amorphous Ga-Zn-O with Ga:Zn = 1:1, H atom (neighbours Zn at 1.68 Å (which has 4 O), Ga at 1.80 Å (5 O); nearest O at 2.51 and 2.53 Å) at interstitial H (charge -1; as H on metal; nearest metals Zn at 1.7 Å, Ga at 1.8 Å, Zn at 3.1 Å, Zn at 3.2 Å and Ga at 3.2 Å)
functional: HSE06 on r2SCAN geometries
remark: such values missed their lab check, which had only other elements; a learned potential made the glass; usually not the lowest form at this charge
quadrupolar coupling C_Q(²H): 0.047 MHz
η (EFG): 0.66

Al8SbAs7 (F-43m), B on As's site, an ordered alloy, on the 4b site with 4 Al neighbours at a mean 2.48 Å
functional: r2SCAN
remark: this charge state isn't settled
Bader charge on B for defect charge state q = 0: -2.02 e

monoclinic ZrO2, arsenic on the oxygen site, O site with CN = 3, charge q = +5, As off-site after optimization, akin to a close interstitial–vacancy pair, carrier scattering excluded, defect conc. 1E20/cm³
functional: r2SCAN + T-matrix and Boltzmann transport
remark: this method missed its lab check on dopants that give free carriers; the host's anharmonic force constants fit less well than usual
⟨τ_ph-def⁻¹⟩ at 1.5 THz (mass difference only): 0.38 ns⁻¹
⟨τ_ph-def⁻¹⟩ at 2 THz (mass difference only): 2.2 ns⁻¹
⟨τ_ph-def⁻¹⟩ at 3 THz (mass difference only): 46 ns⁻¹
⟨τ_ph-def⁻¹⟩ at 4 THz (mass difference only): 34 ns⁻¹
⟨τ_ph-def⁻¹⟩ at 6 THz (mass difference only): 40 ns⁻¹
⟨τ_ph-def⁻¹⟩ at 8 THz (mass difference only): 28 ns⁻¹

clean (111) surface of Cu2O, N atom (bonded to 2 C and Si, and to Cu of the surface) of intact adsorbed SiMe3(NMe2), adsorbate coverage of 0.81 per nm²
functional: HSE06 ΔSCF on r2SCAN+rVV10 geometries
remark: not checked against measurements; another termination may be more stable; the surface is metastable, as it has a lower form
E_B(N 1s) − E_B(N 1s of N bonded to 2 C and one Si in SiMe3(NMe2) gas): 1.18 eV

3C-SiC, phosphorus on the silicon site neighboring a silicon-site vacancy, 3C polytype, charge 0, Cs symmetry, atom: the defect's P, with 4 C as neighbours
functional: r2SCAN
remark: the ground state's spin is unsure
Einstein frequency along the stiffest axis (all other atoms fixed): 528 cm^-1
second-highest vibrational wavenumber from the single-atom partial Hessian (all other atoms frozen): 512 cm^-1
lowest principal Einstein frequency of the atom with the rest of the lattice held fixed: 480 cm^-1

bare tetragonal SrTiO3(001), TiO2-ended, ordered monolayer of the sulfonic acid C8H18O3S (R-SO3H → RSO3* + H*, R = octyl, H* on a surface anion), molecular coverage 4.95 nm⁻², 3 per periodic cell
functional: BEEF-vdW on rev-vdW-DF2 geometries
remark: not checked against measurements
reaction energy per molecule relative to the uncoated surface and gas-phase molecules (negative = favorable): -2.06 eV

amorphous In-Ga-Zn-O (In:Ga:Zn = 1:4:1), O atom (bonded to 1 In and 2 Ga; 2.76 Å from the defect) at an O vacancy (charge 0; the missing O was bonded to 1 In and 2 Ga; nearest metals Ga at 1.3 Å, In at 1.9 Å, Ga at 2.0 Å, Zn at 3.3 Å and Ga at 3.4 Å)
functional: r2SCAN
remark: not checked against measurements; a learned potential made the glass; with the core hole its sign may differ
initial-state contribution to the O 1s binding energy shift from the average over O atoms in the defect-free film: 0.07 eV
initial-state chemical shift of the O 1s XPS binding energy from the same atom's defect-free value: -0.19 eV

Nb on Ti's site in amorphous Ti42Si8N50, mean over sites
functional: PBEsol on r2SCAN geometries
remark: not checked against measurements; a learned potential made the glass; sites were chosen for an easy hop of the host's atom
dopant–vacancy pair binding energy, adjacent Ti vacancy, positive if attractive: 0.03 eV
barrier to jump into a neighbouring Ti vacancy: 1.36 eV

α-cristobalite SiO2(101) with 4.9 single silanols per nm², reaction O-GaMe2* + iPrOH → O-GaMe(OiPr)* + CH4 (co-reactant's ligand exchange; following O-H* + GaMe3 → O-GaMe2* + CH4; the grafted Ga is bonded to one O and one OH of the surface), 1.63 nm² cell
functional: transition-state theory on HSE06-D3(BJ)//r2SCAN+rVV10
remark: r2SCAN+rVV10 missed its lab check on barriers
log10(k/s⁻¹) from the adsorbed state at 100 °C: -1.7
log10(k/s⁻¹) from the adsorbed state at 200 °C: 1.4
log10(k/s⁻¹) from the adsorbed state at 300 °C: 3.5
log10(k/s⁻¹) from the adsorbed state at 400 °C: 4.9

substitutional As on the Ga site in freestanding GaSe monolayer
functional: r2SCAN+rVV10 + SOC
remark: such values missed their lab check
(-1/0) charge transition level above the VBM: 2.03 eV
(-1/0) charge transition level below the CBM: 0.54 eV
defect level ε(0/-1) with respect to the vacuum level: -4.03 eV

3rd TS of Ge-O scission in GeO2 wet etching (etchant HF, water solvent, cluster model Ge(OGeH3)2(OH)-OGeH3), 3 further explicit waters, etchant at 1 mol/L, associative path; at this point: Ge-O breaks
functional: ωB97M-V/SMD//B3LYP-D4
Wiberg index of the scissile Ge–O bond to the leaving group: 0.08
IAO partial charge of the central Ge: 1.79 e
IAO charge on the leaving O: -0.85 e

amorphous Ga-Zn-O with Ga:Zn = 2:1, O atom (bonded to 2 Ga and 1 Zn at 1.83 to 1.98 Å), sample 6, generated by quenching, no defect introduced
functional: r2SCAN
remark: such values missed their lab check; a learned potential made the glass
C_Q(¹⁷O): 6.40 MHz
η (EFG): 0.31

TiN (Fm-3m, #225), ordered alloy with B on 1 of 8 N sites, neutral Ti8N7B cell of symmetry Fm-3m, in tension along [100], other stresses relaxed
functional: PBEsol
true stress at 15% elongation: 32.8 GPa
true stress at 17.5% elongation: 32.0 GPa

hydrogen interstitial defect in amorphous In-Ga-Zn oxide of metal composition In:Ga:Zn = 10:1:1, sample-averaged, Fermi level at the conduction band minimum (n-type limit), ½H2 reference
functional: HSE06
remark: a learned potential made the glass; the activation energy is too high, to judge by measurements
formation plus migration energy for long-range diffusion, from the lowest-energy site, charge state +1: -0.28 eV

decomposition of Si3H8* to SiH3SiH2* + SiH3* on amidinate-covered Co/Si-terminated CoSi(100) at 1.3 iPr-amd/nm², 1.56 nm² cell, iPr-amd: N,N'-diisopropylacetamidinate
functional: optB88-vdW//rev-vdW-DF2
remark: the same calculation in rev-vdW-DF2 missed its lab check on clean surfaces' barriers; an adsorbate has partly split; an adsorbed state may be short-lived; it may split as it lands
E_a from the adsorbed reactant: 0.37 eV

CuAl2 (I4/mcm, #140), free-standing 1.1 nm thick (100) film, atomic layers: 11, termination: Al on both faces, as-cut spacing to next Al layer: 1.09 Å, adsorbate: ordered H on top face, coverage: 3.5 atoms/nm²
functional: RPBE on rescaled r2SCAN geometries
remark: this method missed its lab check on elements' work functions; partly reconstructed from the ideal cut
(Φ_top + Φ_bottom)/2: 4.48 eV

amorphous In-Ga-Zn-O (In:Ga:Zn = 2:1:2), O atom (bonded to 1 In, 1 Ga and 2 Zn; 2.92 Å from the defect) at an O vacancy holding one H (charge -1; as H on metal; the missing O was bonded to 3 In and 1 Zn; nearest metals In at 1.8 Å, In at 2.2 Å, Zn at 2.2 Å, In at 2.3 Å and Zn at 3.7 Å)
functional: LAK on r2SCAN geometries
remark: such values missed their lab check; a learned potential made the glass; it may ionize in a larger cell; metals trap two of the electrons, and in HSE06 such forms are almost never as stable as charge +1
C_Q(¹⁷O): -2.77 MHz

CH3CHCH2 on Al-terminated Ni2Al3(10-11)
functional: detailed balance with unit sticking on RPBE//rev-vdW-DF2
remark: the same calculation in rev-vdW-DF2 missed its lab check on binding energies
log10 k_des (s⁻¹) at 200 °C: 7.9
log10 k_des (s⁻¹) at 300 °C: 9.5
log10 k_des (s⁻¹) at 400 °C: 10.7

single-layer H-WTe2 atop polar single-layer CuInP2S6, √3×√3 on 1×1 cells, rotated by 30°, the polar layer strained to fit, the polar layer's dipole away from H-WTe2, which lies on its side without the Cu
functional: HSE06 on r2SCAN+rVV10 geometries
remark: not checked against measurements
E_VBM − E_vac,above at Γ in the folded supercell BZ: -5.016 eV
layer-projected weight of the valence band maximum (VBM) on layer 1 from the bottom: 0.00 %
layer-projected weight of the valence band maximum (VBM) on layer 2 from the bottom: 100 %
energy of the conduction band bottom at the supercell zone center relative to the top-side vacuum: -4.251 eV
fraction of the CBM probability density in layer 1 from the bottom: 95 %
fraction of the CBM probability density in layer 2 from the bottom: 5 %

bare cubic TaN(100), distorted, N atom (bonded to 2 C and Zr, and to Ta of the surface; N-C 1.47 to 1.48 Å, N-Zr 2.18 Å, N-surface Ta 2.34 Å) of intact adsorbed Zr(NEtMe)4, coverage 0.65 per nm²
functional: RPBE ΔSCF on r2SCAN+rVV10 geometries
remark: its lab check passed, but had no case like this; the thin slab distorts; the surface is metastable, as it has a lower form; the slab is probably too thin, so it may be 0.4 eV off; the hole is probably overscreened in this small cell
binding energy of the N 1s photoemission line (zero at the Fermi level, calibrated using one measured line): 399.50 eV
N 1s binding energy shift relative to the substrate peak: 1.05 eV

SiH2I2 adsorbed on Si-terminated Mo3Si(110) precovered with 7.4 Br per nm², 1.35 nm² cell
functional: r2SCAN+rVV10//rev-vdW-DF2
remark: the same calculation in rev-vdW-DF2 missed its lab check on clean surfaces; an adsorbed state may be short-lived; it may split as it lands; it binds differently on the clean surface
adsorption energy difference from the bare surface (positive if weaker): 1.52 eV

thermal ALD of Mo5Si3 on Si-terminated Mo5Si3(110) from MoI4, then SiCl4, then H2, doses: 10 Pa for 2 s then 100 Pa for 10 s then 100 Pa for 10 s, with 5 s purges
functional: a mean-field microkinetic model on RPBE//rev-vdW-DF2 (worse than guessing on published processes)
remark: this model missed its lab check; growth from the precursor alone may be false; unlimited, CVD-like growth from an endless supply of gas, off the film's composition
net areal density of Mo atoms added per cycle at 400 °C: 4.0 atoms/nm²
net areal density of Si atoms added per cycle at 400 °C: 0.00 atoms/nm²

elementary step SiH3N(CH3)2* → SiH2N(CH3)2* + H* on the Ni/Si-terminated NiSi(111) surface precovered by 0.6 iPr-dad nm⁻², 1.54 nm² cell, iPr-dad: 1,4-diisopropyl-1,4-diazabutadiene
functional: harmonic transition-state theory on optB88-vdW//rev-vdW-DF2
remark: the same calculation in rev-vdW-DF2 missed its lab check on clean surfaces' barriers; an adsorbed state may be short-lived; may be too fast, as any rise to the separated fragments isn't counted
decadic logarithm of the forward rate coefficient in s⁻¹ at 200 °C: 12.4
decadic logarithm of the forward rate coefficient in s⁻¹ at 300 °C: 12.5
decadic logarithm of the forward rate coefficient in s⁻¹ at 400 °C: 12.6

amorphous In-Ga oxide (In:Ga = 3:1), In atom (bonded to 6 O; 3.51 Å from the defect) at interstitial H (charge -1; as a hydroxyl; nearest metals In at 2.5 Å, In at 2.5 Å, In at 2.6 Å, In at 2.8 Å and In at 3.2 Å)
functional: r2SCAN
remark: such values missed their lab check, which had only other elements; a learned potential made the glass; metals trap two of the electrons, and in HSE06 such forms are almost never as stable as charge +1; includes a lasting rearrangement of the glass; the sign means little, as η is near 1
¹¹⁵In quadrupolar coupling constant C_Q: 152 MHz
η (EFG): 0.99

W(001)/o-Hf0.5Zr0.5O2/W(001) capacitor with an excess of 6.0 O/nm², O atom (bonded to 1 Zr at 2.12 Å, 2 W at 2.15 to 2.17 Å and 1 La at 2.53 Å; bonded to the added La; 1.5 Å outside the electrode's outer plane that the polarization points towards) at La on Zr's site (2.7 Å into the orthorhombic Hf0.5Zr0.5O2 from the electrode's outer plane that the polarization points towards) in a stack
functional: PBEsol ΔSCF on r2SCAN geometries
remark: atoms' shifts narrowly missed their lab check; one small model of the interface; the stack has a lower, rebuilt form; includes a wider rearrangement of the stack; the shift's zero is unsure by a few tenths of an eV
ΔE_B(O 1s) relative to the mean defect-free o-Hf0.5Zr0.5O2 line at 3–5.5 Å from the metal: 0.04 eV
initial-state part of the O 1s shift (relative to the mean line 3 to 5.5 Å from the metal in the orthorhombic Hf0.5Zr0.5O2 without the defect): 0.67 eV
final-state (screening) part of the O 1s shift (relative to the mean line 3 to 5.5 Å from the metal in the orthorhombic Hf0.5Zr0.5O2 without the defect): -0.63 eV

AlN, ruthenium on the aluminum site, charge 0, spin 1/2, about C1 symmetry, nucleus: Ru with 4 N at 2.01 to 2.10 Å, part of the defect and with the most spin
functional: r2SCAN on HSE06 geometries
remark: not checked against measurements
e²Qq/h for ¹⁰¹Ru: -131 MHz

reaction (CH3)2NNH2* → N(CH3)2* + NH2* on Ru(0001) precovered with 2.9 tmm per nm², 1.02 nm² cell, tmm: trimethylenemethane
functional: harmonic transition-state theory on r2SCAN+rVV10//rev-vdW-DF2
remark: the same calculation in rev-vdW-DF2 missed its lab check on clean surfaces' barriers; any barrier to entering the layer is left out; may be too fast, as any rise to the separated fragments isn't counted
log10(reaction probability per collision from the gas) at 300 °C, site blocking by the layer ignored: -3.1

Y adatom on freestanding monolayer 1T-PtSe2
functional: HSE06
remark: the same atoms are lower as another defect; such sites, shapes and spins missed their lab check
minimum Y–Se distance for defect charge -1: 2.59 Å
Bader charge of the Y atom in charge state -1: 1.84 e

CH2CHNCCH2 adsorbed on the Co/Si termination of CoSi2(110)
functional: detailed balance with unit sticking on RPBE//rev-vdW-DF2
remark: the same calculation in rev-vdW-DF2 missed its lab check on binding energies; the surface itself rearranges
log10 k_des (s⁻¹) at 200 °C: 4.7
log10 k_des (s⁻¹) at 300 °C: 7.5
log10 k_des (s⁻¹) at 400 °C: 9.4

2H-WS2 (P63/mmc), C on S's site next to a vacancy of S, 2H polytype, at the measured lattice, charge -1, Cs but nearly C3v symmetry, local vibrational mode: the highest of 3
functional: RPBE
harmonic wavenumber: 760 cm^-1

GaN, beryllium on the gallium site neighboring tin on the gallium site, charge 0, atom: Sn with 4 N at 2.03 to 2.08 Å, part of the defect
functional: r2SCAN
ground-state partial charge on tin from Bader analysis: 1.99 e

Ge, carbon at a substitutional site neighboring nitrogen at a substitutional site, spin-polarized, total moment 0 μB at charge state -1 and 1 μB at charge state -2, not the lowest-energy structure but a metastable one at charge state -1
functional: r2SCAN + one-dimensional multiphonon theory with HSE06 coupling
remark: it has rearranged away from the named sites; one charge is never the lowest (negative U); depends on the cell's size; other routes probably dominate; such values missed their lab check badly, and real capture can be far faster
electron capture cross section by direct multiphonon emission at 300 K for the defect in charge state -1: 5e-17 cm²